- Pt6Cu5Al (space group Cmmm): r2SCAN minimum platinum–aluminum bond distance d_min 2.59 Å, minimum platinum–copper bond distance d_min 2.59 Å
- CoV3O8 (space group P1): r2SCAN+U minimum vanadium–oxygen bond distance d_min 1.61 Å, minimum cobalt–oxygen bond distance d_min 1.96 Å
- Mn₆N (space group C2/m): r2SCAN minimum manganese–nitrogen bond distance d_min 1.95 Å
- Zn₃PtZr (space group P2₁/m): r2SCAN minimum Zn–Zn interatomic distance 2.47 Å, minimum platinum–zinc bond distance d_min 2.58 Å, minimum zirconium–zinc bond distance d_min 2.80 Å